Relaxed structures from a DFT study of the reaction N-AlMe(OiPr)* + NH2 → N-Al(NH2)(OiPr)* + Me (ligand's substitution by a radical; following N-H* + AlMe2(OiPr) → N-AlMe(OiPr)* + CH4; the grafted Al is bonded to one N and one NH2 of the surface) on AlN(10-10), with one NH2 on each top Al and one H on each top N

They can include metastable forms and reference structures, such as a clean host or a free molecule. Learned potentials proposed many of the starting structures, and made any amorphous part.

A slab (Al49C3H44N61O), relaxed in r2SCAN+rVV10 with the first 72 atoms held:
158
Lattice="10.556 0 0 -4.6852 8.7729 0 0 0 30" pbc="T T F"
H 1.182 0.505 6
H 3.919 1.971 6
H 6.657 3.428 6
H -1.161 4.895 6
H 1.577 6.352 6
H 4.315 7.818 6
H 2.739 0.37 6.476
H 5.476 1.83 6.475
H 8.215 3.294 6.476
H 0.396 4.754 6.476
H 3.135 6.218 6.476
H 5.872 7.679 6.476
N 1.778 0.233 6.77
N 4.515 1.695 6.77
N 7.253 3.156 6.771
N -0.566 4.62 6.77
N 2.173 6.081 6.771
N 4.91 7.544 6.77
H 8.093 1.277 7.665
H 0.274 2.738 7.665
H 3.012 4.201 7.665
H 5.75 5.662 7.665
H -2.068 7.125 7.665
H 0.67 8.586 7.665
Al 1.391 0.721 8.49
Al 4.128 2.183 8.49
Al 6.866 3.645 8.49
Al -0.952 5.107 8.49
Al 1.786 6.569 8.49
Al 4.524 8.031 8.49
N 8.298 0.921 8.607
N 0.48 2.384 8.607
N 3.218 3.846 8.607
N 5.956 5.308 8.607
N -1.863 6.77 8.607
N 0.875 8.232 8.607
N 3.023 0.95 9.423
N 5.761 2.412 9.423
N -2.057 3.875 9.423
N 0.681 5.337 9.423
N 3.418 6.799 9.423
N -4.4 8.261 9.423
Al 6.633 0.752 9.457
Al 9.371 2.214 9.457
Al 1.553 3.676 9.457
Al 4.29 5.138 9.457
Al 7.028 6.6 9.457
Al -0.79 8.062 9.457
Al 0.003 0.001 11.213
N 6.924 0.212 11.232
Al 2.741 1.463 11.213
N -0.894 1.674 11.232
Al 5.479 2.925 11.213
N 1.843 3.136 11.232
Al -2.339 4.387 11.213
N 4.581 4.598 11.232
Al 0.398 5.849 11.213
N -3.237 6.06 11.232
Al 3.136 7.311 11.213
N -0.499 7.522 11.232
Al 5.278 0.001 12.131
N 1.648 0.213 12.116
Al 8.016 1.463 12.131
N 4.386 1.676 12.116
Al 0.198 2.925 12.131
N 7.124 3.138 12.116
Al 2.936 4.387 12.131
N -0.694 4.6 12.116
Al 5.673 5.849 12.131
N 2.043 6.062 12.116
Al -2.145 7.311 12.131
N 4.781 7.524 12.116
Al 1.372 0.735 13.907
N 8.295 0.943 13.919
Al 4.109 2.193 13.908
N 0.475 2.407 13.918
Al 6.845 3.657 13.907
N 3.213 3.867 13.92
Al -0.972 5.117 13.91
N 5.951 5.331 13.916
Al 1.765 6.58 13.906
N -1.868 6.79 13.919
Al 4.505 8.042 13.909
N 0.87 8.253 13.917
Al 6.646 0.734 14.81
N 3.015 0.945 14.808
Al -1.169 2.196 14.818
N 5.755 2.408 14.805
Al 1.568 3.651 14.821
N -2.066 3.868 14.811
Al 4.309 5.114 14.818
N 0.678 5.33 14.813
Al 7.04 6.579 14.818
N 3.409 6.788 14.808
Al -0.779 8.044 14.813
N -4.403 8.257 14.807
Al 0.003 0.035 16.583
N 6.919 0.206 16.597
Al 2.761 1.495 16.599
N -0.885 1.684 16.607
Al 5.448 2.925 16.597
N 1.836 3.136 16.611
Al 8.186 4.405 16.589
N 4.59 4.6 16.605
Al 0.39 5.869 16.589
N 7.305 6.058 16.606
Al 3.124 7.329 16.583
N -0.496 7.521 16.603
N 1.671 0.199 17.431
N 7.131 3.104 17.431
N -0.701 4.595 17.43
N 4.791 7.527 17.41
Al 5.259 0.034 17.465
Al 8.034 1.429 17.522
N 4.382 1.69 17.48
Al 0.198 2.928 17.54
Al 2.973 4.331 17.523
Al 5.662 5.851 17.543
N 2.067 6.022 17.463
Al -2.139 7.279 17.521
H 1.597 0.458 18.421
H 6.94 3.32 18.417
H -0.849 4.964 18.378
H 1.902 6.347 18.419
H 4.551 7.857 18.355
N 8.301 0.833 19.236
N 0.424 2.68 19.331
N 3.257 3.67 19.256
N 5.7 5.501 19.315
N -1.883 6.759 19.263
N 0.611 8.649 19.319
Al 4.288 1.887 19.41
H -2.565 6.061 19.549
H 9.208 1.09 19.613
H 2.328 3.544 19.669
H 5.819 4.588 19.741
H 0.067 7.87 19.683
H 0.897 1.898 19.766
H 3.769 4.361 19.801
H 1.523 8.618 19.762
H 7.619 1.186 19.898
H -1.989 7.519 19.928
H -0.262 3.044 19.979
H 5.817 6.226 20.009
O 5.753 2.638 20.1
N 2.968 1.097 20.446
H 8.236 2.899 20.932
H 3.269 0.337 21.045
H 2.416 1.711 21.034
H 7.384 4.381 21.383
C 6.152 2.606 21.455
C 7.492 3.317 21.612
H 6.277 1.554 21.774
H 4.973 4.3 22.088
H 4.15 2.741 22.279
C 5.11 3.251 22.365
H 7.865 3.225 22.634
H 5.429 3.214 23.41

A slab (Al49C3H44N61O), relaxed in r2SCAN+rVV10 with the first 72 atoms held:
158
Lattice="10.556 0 0 -4.6852 8.7729 0 0 0 30" pbc="T T F"
H 1.182 0.505 6
H 3.919 1.971 6
H 6.657 3.428 6
H -1.161 4.895 6
H 1.577 6.352 6
H 4.315 7.818 6
H 2.739 0.37 6.476
H 5.476 1.83 6.475
H 8.215 3.294 6.476
H 0.396 4.754 6.476
H 3.135 6.218 6.476
H 5.872 7.679 6.476
N 1.778 0.233 6.77
N 4.515 1.695 6.77
N 7.253 3.156 6.771
N -0.566 4.62 6.77
N 2.173 6.081 6.771
N 4.91 7.544 6.77
H 8.093 1.277 7.665
H 0.274 2.738 7.665
H 3.012 4.201 7.665
H 5.75 5.662 7.665
H -2.068 7.125 7.665
H 0.67 8.586 7.665
Al 1.391 0.721 8.49
Al 4.128 2.183 8.49
Al 6.866 3.645 8.49
Al -0.952 5.107 8.49
Al 1.786 6.569 8.49
Al 4.524 8.031 8.49
N 8.298 0.921 8.607
N 0.48 2.384 8.607
N 3.218 3.846 8.607
N 5.956 5.308 8.607
N -1.863 6.77 8.607
N 0.875 8.232 8.607
N 3.023 0.95 9.423
N 5.761 2.412 9.423
N -2.057 3.875 9.423
N 0.681 5.337 9.423
N 3.418 6.799 9.423
N -4.4 8.261 9.423
Al 6.633 0.752 9.457
Al 9.371 2.214 9.457
Al 1.553 3.676 9.457
Al 4.29 5.138 9.457
Al 7.028 6.6 9.457
Al -0.79 8.062 9.457
Al 0.003 0.001 11.213
N 6.924 0.212 11.232
Al 2.741 1.463 11.213
N -0.894 1.674 11.232
Al 5.479 2.925 11.213
N 1.843 3.136 11.232
Al -2.339 4.387 11.213
N 4.581 4.598 11.232
Al 0.398 5.849 11.213
N -3.237 6.06 11.232
Al 3.136 7.311 11.213
N -0.499 7.522 11.232
Al 5.278 0.001 12.131
N 1.648 0.213 12.116
Al 8.016 1.463 12.131
N 4.386 1.676 12.116
Al 0.198 2.925 12.131
N 7.124 3.138 12.116
Al 2.936 4.387 12.131
N -0.694 4.6 12.116
Al 5.673 5.849 12.131
N 2.043 6.062 12.116
Al -2.145 7.311 12.131
N 4.781 7.524 12.116
Al 1.375 0.735 13.91
N 8.293 0.945 13.921
Al 4.108 2.193 13.91
N 0.476 2.406 13.917
Al 6.841 3.654 13.908
N 3.214 3.867 13.92
Al -0.975 5.117 13.906
N 5.952 5.33 13.917
Al 1.766 6.579 13.902
N -1.867 6.793 13.92
Al 4.505 8.045 13.905
N 0.871 8.253 13.918
Al 6.644 0.734 14.818
N 3.019 0.949 14.819
Al -1.169 2.197 14.819
N 5.749 2.406 14.817
Al 1.569 3.647 14.82
N 8.485 3.867 14.804
Al 4.311 5.113 14.818
N 0.676 5.325 14.798
Al -3.516 6.583 14.817
N 3.414 6.788 14.799
Al -0.776 8.047 14.819
N -4.404 8.258 14.804
Al 0 0.034 16.579
N 6.921 0.22 16.604
Al 2.769 1.474 16.618
N -0.877 1.688 16.606
Al 5.449 2.909 16.612
N 1.854 3.124 16.613
Al 8.183 4.411 16.578
N 4.589 4.59 16.612
Al 0.383 5.88 16.565
N 7.301 6.065 16.608
Al 3.117 7.339 16.568
N -0.499 7.535 16.605
N 1.662 0.183 17.436
N 7.131 3.113 17.433
N -0.696 4.589 17.389
N 2.056 6.033 17.413
N 4.782 7.528 17.406
Al 8.044 1.44 17.523
Al 0.208 2.936 17.539
Al 2.942 4.379 17.486
Al 5.66 5.857 17.534
Al -2.128 7.273 17.53
Al 0.603 8.767 17.541
N 4.39 1.672 17.555
H -0.882 4.956 18.329
H 1.815 6.416 18.342
H 4.548 7.869 18.349
H 1.564 0.472 18.416
H 6.966 3.332 18.421
N 8.357 0.91 19.248
N 0.992 8.118 19.216
N 0.471 2.75 19.329
N 3.24 3.859 19.28
N 5.708 5.546 19.322
N -1.822 6.787 19.258
Al 4.148 2.157 19.373
H 1.924 8.355 19.545
H 9.263 1.188 19.611
H 2.316 3.792 19.716
H 3.799 4.6 19.711
H -0.907 6.719 19.679
H 1.089 2.069 19.764
H 5.929 4.662 19.761
H -2.502 6.254 19.782
H 7.658 1.24 19.905
H -0.249 3.021 19.984
H 5.799 6.293 19.996
H 0.365 8.28 19.992
H 2.912 0.068 20.122
O 5.695 2.536 20.133
N 2.948 1.079 20.228
H 2.682 1.296 21.181
H 8.025 2.877 21.38
H 7.173 4.427 21.358
C 5.884 2.679 21.533
C 7.182 3.431 21.803
H 6.75 0.726 21.87
H 4.988 0.771 22.033
H 5.053 3.269 21.96
C 5.908 1.322 22.23
H 7.349 3.542 22.876
H 6.015 1.447 23.31

A slab (Al49C3H44N61O), relaxed in r2SCAN+rVV10 with the first 72 atoms held:
158
Lattice="10.556 0 0 -4.6852 8.7729 0 0 0 30" pbc="T T F"
H 1.182 0.505 6
H 3.919 1.971 6
H 6.657 3.428 6
H -1.161 4.895 6
H 1.577 6.352 6
H 4.315 7.818 6
H 2.739 0.37 6.476
H 5.476 1.83 6.475
H 8.215 3.294 6.476
H 0.396 4.754 6.476
H 3.135 6.218 6.476
H 5.872 7.679 6.476
N 1.778 0.233 6.77
N 4.515 1.695 6.77
N 7.253 3.156 6.771
N -0.566 4.62 6.77
N 2.173 6.081 6.771
N 4.91 7.544 6.77
H 8.093 1.277 7.665
H 0.274 2.738 7.665
H 3.012 4.201 7.665
H 5.75 5.662 7.665
H -2.068 7.125 7.665
H 0.67 8.586 7.665
Al 1.391 0.721 8.49
Al 4.128 2.183 8.49
Al 6.866 3.645 8.49
Al -0.952 5.107 8.49
Al 1.786 6.569 8.49
Al 4.524 8.031 8.49
N 8.298 0.921 8.607
N 0.48 2.384 8.607
N 3.218 3.846 8.607
N 5.956 5.308 8.607
N -1.863 6.77 8.607
N 0.875 8.232 8.607
N 3.023 0.95 9.423
N 5.761 2.412 9.423
N -2.057 3.875 9.423
N 0.681 5.337 9.423
N 3.418 6.799 9.423
N -4.4 8.261 9.423
Al 6.633 0.752 9.457
Al 9.371 2.214 9.457
Al 1.553 3.676 9.457
Al 4.29 5.138 9.457
Al 7.028 6.6 9.457
Al -0.79 8.062 9.457
Al 0.003 0.001 11.213
N 6.924 0.212 11.232
Al 2.741 1.463 11.213
N -0.894 1.674 11.232
Al 5.479 2.925 11.213
N 1.843 3.136 11.232
Al -2.339 4.387 11.213
N 4.581 4.598 11.232
Al 0.398 5.849 11.213
N -3.237 6.06 11.232
Al 3.136 7.311 11.213
N -0.499 7.522 11.232
Al 5.278 0.001 12.131
N 1.648 0.213 12.116
Al 8.016 1.463 12.131
N 4.386 1.676 12.116
Al 0.198 2.925 12.131
N 7.124 3.138 12.116
Al 2.936 4.387 12.131
N -0.694 4.6 12.116
Al 5.673 5.849 12.131
N 2.043 6.062 12.116
Al -2.145 7.311 12.131
N 4.781 7.524 12.116
Al 1.373 0.733 13.908
N 8.295 0.942 13.92
Al 4.109 2.191 13.909
N 0.476 2.406 13.917
Al 6.843 3.657 13.904
N 3.215 3.866 13.92
Al -0.973 5.116 13.908
N 5.951 5.332 13.916
Al 1.766 6.58 13.903
N -1.866 6.79 13.921
Al 4.505 8.043 13.908
N 0.869 8.253 13.92
Al 6.646 0.735 14.813
N 3.016 0.942 14.811
Al -1.169 2.194 14.818
N 5.756 2.408 14.804
Al 1.57 3.648 14.82
N 8.486 3.866 14.803
Al 4.31 5.115 14.818
N 0.681 5.328 14.806
Al -3.516 6.582 14.82
N 3.409 6.788 14.806
Al -0.778 8.042 14.82
N -4.403 8.258 14.807
Al 0.008 0.031 16.587
N 6.92 0.21 16.604
Al 2.759 1.483 16.605
N -0.881 1.679 16.605
Al 5.448 2.926 16.593
N 1.842 3.129 16.61
Al 8.179 4.409 16.576
N 4.592 4.603 16.606
Al 0.394 5.864 16.578
N 7.304 6.065 16.608
Al 3.121 7.331 16.578
N -0.488 7.518 16.617
N 1.674 0.177 17.441
N 7.131 3.109 17.431
N -0.699 4.582 17.388
N 4.784 7.529 17.409
Al 5.262 0.039 17.476
Al 8.041 1.435 17.522
N 4.383 1.694 17.476
Al 0.202 2.929 17.535
Al 2.972 4.33 17.518
Al 5.662 5.858 17.542
N 2.067 6.02 17.455
Al -2.122 7.265 17.543
H -0.904 4.93 18.331
H 1.615 0.472 18.426
H 6.942 3.331 18.416
H 1.903 6.349 18.41
H 4.55 7.863 18.353
N 8.339 0.865 19.241
N 0.443 2.727 19.323
N 3.287 3.717 19.262
N 5.756 5.567 19.325
N -1.859 6.735 19.272
N 0.692 8.692 19.324
Al 4.282 1.926 19.397
H 9.272 1.085 19.577
H 1.052 2.024 19.735
H 2.374 3.616 19.711
H -2.619 6.22 19.705
H -0.996 6.504 19.739
H 1.622 8.666 19.728
H 3.833 4.414 19.766
H 5.872 4.672 19.788
H 7.704 1.238 19.935
H 0.099 8.076 19.859
H -0.283 2.973 19.982
H 5.669 6.306 20.007
O 5.716 2.692 20.135
N 2.884 1.096 20.272
H 2.859 0.095 20.427
H 8.183 3.151 20.82
H 2.476 1.547 21.08
C 6.205 2.534 21.446
H 6.461 1.472 21.623
C 7.471 3.368 21.619
H 7.23 4.433 21.577
H 4.867 3.976 22.328
H 4.273 2.306 22.398
C 5.161 2.934 22.484
H 7.95 3.162 22.578
H 5.555 2.836 23.498

A slab (Al49C3H44N61O), relaxed in r2SCAN+rVV10 with the first 72 atoms held:
158
Lattice="10.556 0 0 -4.6852 8.7729 0 0 0 30" pbc="T T F"
H 1.182 0.505 6
H 3.92 1.971 6
H 6.657 3.428 6
H -1.161 4.895 6
H 1.577 6.352 6
H 4.315 7.818 6
H 2.739 0.37 6.476
H 5.476 1.83 6.475
H 8.215 3.294 6.476
H 0.396 4.754 6.476
H 3.135 6.218 6.476
H 5.872 7.679 6.476
N 1.778 0.233 6.77
N 4.515 1.695 6.77
N 7.253 3.156 6.77
N -0.566 4.62 6.77
N 2.173 6.081 6.771
N 4.91 7.544 6.77
H 8.093 1.277 7.665
H 0.274 2.738 7.665
H 3.012 4.201 7.665
H 5.75 5.662 7.665
H -2.068 7.125 7.665
H 0.67 8.586 7.665
Al 1.391 0.721 8.49
Al 4.128 2.183 8.49
Al 6.866 3.645 8.49
Al -0.952 5.107 8.49
Al 1.786 6.569 8.49
Al 4.524 8.031 8.49
N 8.298 0.921 8.608
N 0.48 2.384 8.607
N 3.218 3.846 8.607
N 5.956 5.308 8.607
N -1.863 6.77 8.607
N 0.875 8.232 8.607
N 3.023 0.95 9.423
N 5.761 2.412 9.423
N -2.057 3.875 9.423
N 0.681 5.337 9.423
N 3.418 6.799 9.423
N -4.4 8.261 9.423
Al 6.633 0.752 9.457
Al 9.371 2.214 9.457
Al 1.553 3.676 9.457
Al 4.29 5.138 9.457
Al 7.028 6.6 9.457
Al -0.79 8.062 9.457
Al 0.003 0.001 11.213
N 6.924 0.212 11.232
Al 2.741 1.463 11.213
N -0.894 1.674 11.232
Al 5.479 2.925 11.213
N 1.844 3.136 11.232
Al -2.339 4.387 11.213
N 4.581 4.598 11.232
Al 0.398 5.849 11.213
N -3.237 6.06 11.232
Al 3.136 7.311 11.213
N -0.499 7.522 11.232
Al 5.278 0.001 12.131
N 1.648 0.214 12.116
Al 8.016 1.463 12.131
N 4.386 1.676 12.116
Al 0.198 2.925 12.131
N 7.124 3.138 12.116
Al 2.936 4.387 12.131
N -0.694 4.6 12.116
Al 5.673 5.849 12.131
N 2.043 6.062 12.116
Al -2.145 7.311 12.131
N 4.781 7.524 12.116
Al 1.376 0.735 13.91
N 8.293 0.945 13.921
Al 4.108 2.193 13.91
N 0.476 2.406 13.917
Al 6.841 3.654 13.909
N 3.214 3.867 13.92
Al -0.975 5.117 13.906
N 5.952 5.33 13.917
Al 1.765 6.579 13.902
N -1.866 6.793 13.921
Al 4.505 8.044 13.905
N 0.871 8.254 13.918
Al 6.644 0.734 14.818
N 3.019 0.949 14.82
Al -1.169 2.197 14.82
N 5.749 2.406 14.818
Al 1.569 3.647 14.819
N 8.485 3.867 14.806
Al 4.312 5.113 14.818
N 0.675 5.326 14.798
Al -3.515 6.582 14.818
N 3.413 6.787 14.797
Al -0.775 8.048 14.82
N -4.402 8.258 14.801
Al -0.001 0.034 16.575
N 6.919 0.22 16.604
Al 2.77 1.475 16.619
N -0.878 1.688 16.607
Al 5.451 2.909 16.613
N 1.853 3.124 16.611
Al 8.185 4.408 16.582
N 4.591 4.59 16.612
Al 0.381 5.881 16.566
N 7.303 6.063 16.608
Al 3.117 7.341 16.564
N -0.498 7.537 16.608
N 1.661 0.183 17.436
N 7.134 3.111 17.438
N -0.693 4.587 17.395
N 2.055 6.037 17.411
N 4.782 7.527 17.395
Al 8.043 1.436 17.526
Al 0.21 2.933 17.541
Al 2.941 4.381 17.479
Al 5.661 5.86 17.536
Al -2.129 7.272 17.531
Al 0.604 8.771 17.547
N 4.389 1.675 17.559
H -0.886 4.964 18.331
H 1.819 6.405 18.345
H 4.549 7.877 18.336
H 1.549 0.468 18.414
H 6.957 3.326 18.425
N 8.391 0.871 19.234
N -1.805 6.776 19.25
N 0.996 8.136 19.229
N 0.477 2.719 19.328
N 3.23 3.867 19.27
N 5.705 5.577 19.328
Al 4.154 2.176 19.376
H 1.953 8.296 19.53
H 9.289 1.181 19.593
H 2.309 3.797 19.711
H 3.793 4.602 19.706
H -0.89 6.763 19.676
H 1.112 2.06 19.77
H 5.939 4.706 19.787
H -2.48 6.274 19.807
H 7.693 1.113 19.926
H -0.211 3.029 20
H 5.791 6.344 19.981
H 0.401 8.353 20.019
H 2.945 0.052 20.071
O 5.694 2.628 20.101
N 3.015 1.052 20.249
H 8.141 2.856 21.004
H 2.77 1.204 21.218
C 6.041 2.599 21.472
H 7.311 4.35 21.457
C 7.39 3.281 21.672
H 6.131 1.548 21.796
H 4.874 4.324 22.044
H 4.012 2.789 22.235
C 4.983 3.276 22.338
H 7.735 3.167 22.702
H 5.264 3.245 23.393
